{"compound": "sodalite-type zinc oxide", "system": "neutral native oxygen interstitial (O_i), Zn-rich case, periodic cell with 24 atoms", "method": "PBEsol", "defect formation enthalpy ΔH_f [eV]": 4.1}
{"compound": "Cd3Hg2S4Te", "space_group": "Imm2", "system": "(100) surface, 8.5 Å film", "method": "vdW-DF2", "electron affinity (EA) [eV]": 5.0}